Task: estimate the AM05 result for Ru substituting for Ag in AgAlO2 (Pna21) (1 in 8) (remark: doubtful: the moment doesn't fit the electron count, so bands are partly filled on this k-mesh).
Answer: net spin moment of the cell 3.447 μB and largest spin moment on one atom 2.678 μB

Q: What does HSE06 give for a (100)-oriented surface of Ca₂MgO₃ (Immm) (9.7 Å thick film)?
A: The surface energy is 1.67 J/m2.